Q: What does r²SCAN give for diffusion of the pair of substitutional Ru and a vacancy on Al sites along the (112)[1-10] symmetric tilt grain boundary in θ-CuAl2 (remark: not checked against measurements; the defect's lowest form includes an antisite, and might come apart; a path might leave an antisite behind; a lower path may exist)?
A: The energy barrier to migration along [1-10] is 2.55 eV, the energy barrier to migration along [11-1] is 2.55 eV, the minimum migration barrier over directions, relative to the bulk value is 1.37 eV and the migration barrier in the easiest direction minus the bulk's, plus the segregation energy is -1.19 eV.